r2SCAN+rVV10 run on H-terminated diamond(111) with a single H on every uppermost C atom, etch step (*C)3CH + CH3(g) → (*C)3C• + CH4(g) (CH3• taking H), in-plane cell area of 0.88 nm² (remark: charges from the smooth valence density) finished: Bader effective charge of the reacting H atom at the reaction's saddle point = 0.13 e
r2SCAN+rVV10 run on monoclinic HfO2(-111) with hydroxyl coverages of 2.3 OH/nm² (terminal) and 2.3 OH/nm² (bridging), reaction O-H* + W(NtBu)2(NMe2)2 → O-W(NtBu)2(NMe2)* + HNMe2 (first ligand exchange), surface supercell of 1.31 nm² finished: Bader partial charge of the reacting hydrogen atom at the transition state = 0.56 e, Bader partial charge of the reacting tungsten atom at the transition state = 2.54 e, Bader partial charge of the reacting nitrogen atom at the transition state = -1.19 e
r2SCAN+rVV10 run on pristine α-Al2O3(1-102), etch step *OH + *OH → *O + H2O(g) (H2O forming from OH and a neighbouring OH; once the site has reacted with 2 HBr), in-plane cell area of 1.22 nm² (remark: charges from the smooth valence density) finished: Bader effective charge of the reacting H atom at the reaction's saddle point = 0.67 e
r2SCAN+rVV10 run on clean (100) surface of TiN, etch step *NH2 + *NH → *N + NH3(g) (NH3 forming from NH2 and a neighbouring NH; once the site has reacted with 3 HBr), cell area 1.16 nm² (remark: the reference surface relaxed to a lower form; the saddle covers only a later part of the step) finished: atomic charge of the reacting H atom at the transition state from Bader analysis = 0.47 e
r2SCAN+rVV10 run on adsorbate-free m-ZrO2(-111), etch step *OH + *OH → *O + H2O(g) (H2O forming from OH and a neighbouring OH; once the site has reacted with 2 HCl), cell area 1.33 nm² finished: atomic charge of the reacting H atom at the transition state from Bader analysis = 0.62 e
r2SCAN+rVV10 run on OH-terminated α-cristobalite SiO2(101), 4.9 single SiOH/nm², reaction O-H* + Ni(dmap)2 → O-Ni(dmap)* + Hdmap (first ligand exchange; dmap = 1-dimethylamino-2-propoxo), surface supercell of 1.63 nm² finished: Bader partial charge of the reacting hydrogen atom at the transition state = 0.63 e, Bader partial charge of the reacting nickel atom at the transition state = 1.23 e, Bader partial charge of the reacting nitrogen atom at the transition state = -1.04 e
r2SCAN+rVV10 run on bare Ta(110), reaction C5H5* + H* → CpH (ligand's removal by adsorbed hydrogen; following CpH → C5H5* + H*), 1.23 nm² cell finished: Bader partial charge of the reacting hydrogen atom at the transition state = -0.21 e